r2SCAN predicts that Sc8AsSe3S4 (R-3m) has an imaginary dielectric function ε_2 (interband only) at 3 eV of 3.7 and an imaginary dielectric function ε_2 (interband only) at 5 eV of 7.5.
r2SCAN predicts that YbCoIn5 (P4/mmm) has an imaginary dielectric function ε_2 (interband only) at 0.5 eV of 62, an imaginary dielectric function ε_2 (interband only) at 0.75 eV of 48, an imaginary dielectric function ε_2 (interband only) at 1 eV of 48, an imaginary dielectric function ε_2 (interband only) at 1.25 eV of 41, an imaginary dielectric function ε_2 (interband only) at 1.5 eV of 39 and an imaginary dielectric function ε_2 (interband only) at 2 eV of 34.
r2SCAN gives LaRhHg (Cmcm) an imaginary dielectric function ε_2 (interband only) at 3 eV of 16 and an imaginary dielectric function ε_2 (interband only) at 5 eV of 7.3.
r2SCAN gives Y5MgAg4 (P4/mmm) an imaginary dielectric function ε_2 (interband only) at 0.5 eV of 69, an imaginary dielectric function ε_2 (interband only) at 0.75 eV of 51, an imaginary dielectric function ε_2 (interband only) at 1 eV of 24, an imaginary dielectric function ε_2 (interband only) at 1.25 eV of 13, an imaginary dielectric function ε_2 (interband only) at 1.5 eV of 10 and an imaginary dielectric function ε_2 (interband only) at 2 eV of 9.2.
r2SCAN predicts that HfZr2N (Immm) has an imaginary dielectric function ε_2 (interband only) at 3 eV of 12 and an imaginary dielectric function ε_2 (interband only) at 5 eV of 6.5.
r2SCAN gives YZrRhIr (P4mm) an imaginary dielectric function ε_2 (interband only) at 3 eV of 11 and an imaginary dielectric function ε_2 (interband only) at 5 eV of 12.
r2SCAN predicts that TaCu2Zn (P4/mmm) has an imaginary dielectric function ε_2 (interband only) at 3 eV of 16 and an imaginary dielectric function ε_2 (interband only) at 5 eV of 8.6.
r2SCAN gives Mg3Au4 (R-3) an imaginary dielectric function ε_2 (interband only) at 0.5 eV of 128, an imaginary dielectric function ε_2 (interband only) at 0.75 eV of 60, an imaginary dielectric function ε_2 (interband only) at 1 eV of 35, an imaginary dielectric function ε_2 (interband only) at 1.25 eV of 30, an imaginary dielectric function ε_2 (interband only) at 1.5 eV of 27 and an imaginary dielectric function ε_2 (interband only) at 2 eV of 14.
r2SCAN predicts that CrAg8 (I4/mmm) has an imaginary dielectric function ε_2 (interband only) at 3 eV of 2.6 and an imaginary dielectric function ε_2 (interband only) at 5 eV of 4.6.
r2SCAN gives Hf3Co2Zn3 (P-62m) an imaginary dielectric function ε_2 (interband only) at 3 eV of 14 and an imaginary dielectric function ε_2 (interband only) at 5 eV of 7.6.
r2SCAN gives Sr2MgAl (P4/mmm) an imaginary dielectric function ε_2 (interband only) at 0.5 eV of 76, an imaginary dielectric function ε_2 (interband only) at 0.75 eV of 49, an imaginary dielectric function ε_2 (interband only) at 1 eV of 21, an imaginary dielectric function ε_2 (interband only) at 1.25 eV of 13, an imaginary dielectric function ε_2 (interband only) at 1.5 eV of 13 and an imaginary dielectric function ε_2 (interband only) at 2 eV of 12.
r2SCAN predicts that C14 Nb2Ni3Si has an imaginary dielectric function ε_2 (interband only) at 3 eV of 16 and an imaginary dielectric function ε_2 (interband only) at 5 eV of 9.1.
r2SCAN gives Ca3LaAl8 (P3m1) an imaginary dielectric function ε_2 (interband only) at 0.5 eV of 111, an imaginary dielectric function ε_2 (interband only) at 0.75 eV of 67, an imaginary dielectric function ε_2 (interband only) at 1 eV of 36, an imaginary dielectric function ε_2 (interband only) at 1.25 eV of 26, an imaginary dielectric function ε_2 (interband only) at 1.5 eV of 24 and an imaginary dielectric function ε_2 (interband only) at 2 eV of 22.
r2SCAN predicts that Ag2Zn2F7 (Fd-3m) has an imaginary dielectric function ε_2 (interband only) at 0.5 eV of 4.5, an imaginary dielectric function ε_2 (interband only) at 0.75 eV of 1.1, an imaginary dielectric function ε_2 (interband only) at 1 eV of 0.19, an imaginary dielectric function ε_2 (interband only) at 1.25 eV of 0.13, an imaginary dielectric function ε_2 (interband only) at 1.5 eV of 0.18 and an imaginary dielectric function ε_2 (interband only) at 2 eV of 0.61.
r2SCAN gives Au4In2SnBi (Fmmm) an imaginary dielectric function ε_2 (interband only) at 0.5 eV of 104, an imaginary dielectric function ε_2 (interband only) at 0.75 eV of 38, an imaginary dielectric function ε_2 (interband only) at 1 eV of 22, an imaginary dielectric function ε_2 (interband only) at 1.25 eV of 20, an imaginary dielectric function ε_2 (interband only) at 1.5 eV of 24 and an imaginary dielectric function ε_2 (interband only) at 2 eV of 25.
r2SCAN gives Sc5Au6Al (Immm) an imaginary dielectric function ε_2 (interband only) at 0.5 eV of 96, an imaginary dielectric function ε_2 (interband only) at 0.75 eV of 60, an imaginary dielectric function ε_2 (interband only) at 1 eV of 37, an imaginary dielectric function ε_2 (interband only) at 1.25 eV of 20, an imaginary dielectric function ε_2 (interband only) at 1.5 eV of 12 and an imaginary dielectric function ε_2 (interband only) at 2 eV of 9.5.
r²SCAN+rVV10 predicts that Ba4AuSe3 (Pm-3m) has an imaginary dielectric function ε_2 (interband only) at 0.5 eV of 1.0, an imaginary dielectric function ε_2 (interband only) at 0.75 eV of 0.07, an imaginary dielectric function ε_2 (interband only) at 1 eV of 0.01, an imaginary dielectric function ε_2 (interband only) at 1.25 eV of 0.01, an imaginary dielectric function ε_2 (interband only) at 1.5 eV of 0.06 and an imaginary dielectric function ε_2 (interband only) at 2 eV of 0.24.
r2SCAN gives SrCrIn5 (P4/mmm) an imaginary dielectric function ε_2 (interband only) at 0.5 eV of 48, an imaginary dielectric function ε_2 (interband only) at 0.75 eV of 66, an imaginary dielectric function ε_2 (interband only) at 1 eV of 60, an imaginary dielectric function ε_2 (interband only) at 1.25 eV of 42, an imaginary dielectric function ε_2 (interband only) at 1.5 eV of 31 and an imaginary dielectric function ε_2 (interband only) at 2 eV of 21.
r2SCAN gives Nb4InC2Se (P-6m2) an imaginary dielectric function ε_2 (interband only) at 3 eV of 16 and an imaginary dielectric function ε_2 (interband only) at 5 eV of 12.
r2SCAN gives Mg3RhPd2Ga3 (P-62m) an imaginary dielectric function ε_2 (interband only) at 3 eV of 9.2 and an imaginary dielectric function ε_2 (interband only) at 5 eV of 6.4.
r2SCAN predicts that Ru2MoSi (P4/mmm) has an imaginary dielectric function ε_2 (interband only) at 3 eV of 25 and an imaginary dielectric function ε_2 (interband only) at 5 eV of 11.
r2SCAN gives Ba2Zn3In4Ga (P-4m2) an imaginary dielectric function ε_2 (interband only) at 3 eV of 14 and an imaginary dielectric function ε_2 (interband only) at 5 eV of 4.6.
r2SCAN predicts that Pd9Ge2Bi (P4/mmm) has an imaginary dielectric function ε_2 (interband only) at 0.5 eV of 32, an imaginary dielectric function ε_2 (interband only) at 0.75 eV of 30, an imaginary dielectric function ε_2 (interband only) at 1 eV of 30, an imaginary dielectric function ε_2 (interband only) at 1.25 eV of 38, an imaginary dielectric function ε_2 (interband only) at 1.5 eV of 47 and an imaginary dielectric function ε_2 (interband only) at 2 eV of 38.
r2SCAN predicts that MnPd4Pt (Cmmm) has an imaginary dielectric function ε_2 (interband only) at 0.5 eV of 77, an imaginary dielectric function ε_2 (interband only) at 0.75 eV of 57, an imaginary dielectric function ε_2 (interband only) at 1 eV of 47, an imaginary dielectric function ε_2 (interband only) at 1.25 eV of 37, an imaginary dielectric function ε_2 (interband only) at 1.5 eV of 33 and an imaginary dielectric function ε_2 (interband only) at 2 eV of 20.
r2SCAN gives Hf3AuCN (P-3m1) an imaginary dielectric function ε_2 (interband only) at 3 eV of 8.7 and an imaginary dielectric function ε_2 (interband only) at 5 eV of 7.5.
r2SCAN gives Y4Pd2Cu (R-3m) an imaginary dielectric function ε_2 (interband only) at 3 eV of 5.1 and an imaginary dielectric function ε_2 (interband only) at 5 eV of 6.5.
r2SCAN gives Pt3Bi2Sb (Cmcm) an imaginary dielectric function ε_2 (interband only) at 3 eV of 10 and an imaginary dielectric function ε_2 (interband only) at 5 eV of 7.7.
r2SCAN predicts that Sc3Pd2Ga4 (C2/m) has an imaginary dielectric function ε_2 (interband only) at 0.5 eV of 43, an imaginary dielectric function ε_2 (interband only) at 0.75 eV of 43, an imaginary dielectric function ε_2 (interband only) at 1 eV of 49, an imaginary dielectric function ε_2 (interband only) at 1.25 eV of 28, an imaginary dielectric function ε_2 (interband only) at 1.5 eV of 23 and an imaginary dielectric function ε_2 (interband only) at 2 eV of 16.
r2SCAN predicts that CaNiIrGa2 (I-4m2) has an imaginary dielectric function ε_2 (interband only) at 3 eV of 9.8 and an imaginary dielectric function ε_2 (interband only) at 5 eV of 4.8.
r2SCAN gives Sr2PdPt4Ge3 (P-4m2) an imaginary dielectric function ε_2 (interband only) at 0.5 eV of 80, an imaginary dielectric function ε_2 (interband only) at 0.75 eV of 37, an imaginary dielectric function ε_2 (interband only) at 1 eV of 23, an imaginary dielectric function ε_2 (interband only) at 1.25 eV of 22, an imaginary dielectric function ε_2 (interband only) at 1.5 eV of 19 and an imaginary dielectric function ε_2 (interband only) at 2 eV of 14.
r2SCAN gives ZrV4B2 (Cmmm) an imaginary dielectric function ε_2 (interband only) at 3 eV of 21 and an imaginary dielectric function ε_2 (interband only) at 5 eV of 10.
r2SCAN predicts that Ca2Pt5Si2 (P4/mmm) has an imaginary dielectric function ε_2 (interband only) at 0.5 eV of 40, an imaginary dielectric function ε_2 (interband only) at 0.75 eV of 44, an imaginary dielectric function ε_2 (interband only) at 1 eV of 39, an imaginary dielectric function ε_2 (interband only) at 1.25 eV of 39, an imaginary dielectric function ε_2 (interband only) at 1.5 eV of 39 and an imaginary dielectric function ε_2 (interband only) at 2 eV of 29.